{"formula": "Cu4Zn4Al intermetallic", "sg": "No. 139", "xc": "PET-MAD-S 1.6 (machine-learned potential)", "softest optical mode frequency at q = 0 (negative if unstable) [cm⁻¹]": 110.9}
{"formula": "Ca2RhNiGe2 (calcium rhodium nickel germanide)", "sg": "No. 115", "case": "v(Ni) (q = 0) center, 24 atoms/cell", "xc": "r2SCAN+rVV10", "mean density of states in a window of roughly ±0.4 eV centred on EF [states/eV per atom]": 0.661}
{"formula": "Rb2AgCoCl6 (rubidium silver cobalt chloride)", "sg": "No. 225", "case": "O(Cl) center, 1/24 substitution", "xc": "DD-r2SCANH", "total magnetic moment per cell [Bohr magnetons]": 7, "maximum atom-resolved spin moment [Bohr magnetons]": 2.434}
{"formula": "HAlTeO5", "sg": "C2/c", "xc": "DFT (LDA)", "remark": "doubtful: it includes the strain energy of another functional's geometry", "E_form [eV atom⁻¹]": -1.80}